Simulation summary

Crystal & Theory & Remark & Allen-Feldman thermal conductivity at 300 K [W/(m K)] & Thermal diffusivity at 300 K [mm²/s] \\
\hline
amorphous Ge$_{20}$Si$_{14}$Sb$_{20}$Te$_{46}$ & r2SCAN+rVV10 & a learned potential made the glass; this method failed its lab check; its conductivities tend to be low & 0.135 & 0.111 \\
amorphous 64SnO$_2$·30ZrO$_2$·6ZnO & r2SCAN+rVV10 & a learned potential made the glass; this method failed its lab check; its conductivities tend to be low & 0.859 & 0.351 \\
amorphous Si$_{0.39}$Y$_{0.36}$Al$_{0.25}$O$_{1.233}$N$_{0.308}$ & r2SCAN+rVV10 & a learned potential made the glass; this method failed its lab check; its conductivities tend to be low & 0.869 & 0.398 \\
amorphous Ge$_{18}$Te$_{44}$Se$_{38}$ & r2SCAN+rVV10 & a learned potential made the glass; this method failed its lab check; its conductivities tend to be low & 0.128 & 0.107 \\
amorphous Y$_{0.38}$Al$_{0.34}$Hf$_{0.28}$O$_{0.753}$N$_{0.591}$ & r2SCAN+rVV10 & a learned potential made the glass; this method failed its lab check; its conductivities tend to be low & 0.798 & 0.345 \\
amorphous 60TiO$_2$·40ZrO$_2$ & r2SCAN+rVV10 & a learned potential made the glass; this method failed its lab check; its conductivities tend to be low & 1.12 & 0.426 \\
amorphous 65.3In$_2$O$_3$·21.5WO$_3$·13.2SiO$_2$ & r2SCAN+rVV10 & a learned potential made the glass; this method failed its lab check; its conductivities tend to be low & 0.669 & 0.284 \\
amorphous Zr77Ge5Te18 oxide & r2SCAN+rVV10 & a learned potential made the glass; this method failed its lab check; its conductivities tend to be low & 0.853 & 0.362 \\
amorphous 61.9Nb$_2$O$_5$·17.1La$_2$O$_3$·11.4Bi$_2$O$_3$·9.5SiO$_2$ & r2SCAN+rVV10 & a learned potential made the glass; this method failed its lab check; its conductivities tend to be low & 0.680 & 0.316 \\
amorphous Zn58Ga24Mg18 oxide & r2SCAN+rVV10 & a learned potential made the glass; this method failed its lab check; its conductivities tend to be low & 0.810 & 0.301 \\
amorphous In$_9$Sb$_{27}$Se$_{54}$S$_{10}$ & r2SCAN+rVV10 & a learned potential made the glass; this method failed its lab check; its conductivities tend to be low & 0.172 & 0.127 \\
amorphous Hf$_{0.52}$Si$_{0.32}$La$_{0.16}$O$_{1.396}$N$_{0.349}$ & r2SCAN+rVV10 & a learned potential made the glass; this method failed its lab check; its conductivities tend to be low & 0.664 & 0.301 \\
amorphous Ga$_{11}$Ge$_{40}$Se$_{49}$ & r2SCAN+rVV10 & a learned potential made the glass; this method failed its lab check; its conductivities tend to be low & 0.217 & 0.143 \\
amorphous 90.5Ta$_2$O$_5$·9.5GeO$_2$ & r2SCAN+rVV10 & a learned potential made the glass; this method failed its lab check; its conductivities tend to be low & 0.644 & 0.303 \\
amorphous Ga$_{12}$Te$_{14}$Se$_{74}$ & r2SCAN+rVV10 & a learned potential made the glass; this method failed its lab check; its conductivities tend to be low & 0.146 & 0.111 \\
amorphous Si65H35 at 1.953 g/cm³ & r2SCAN+rVV10 & a learned potential made the glass; the alloy has partly unmixed; this method failed its lab check; its conductivities tend to be low & 0.499 & 0.295 \\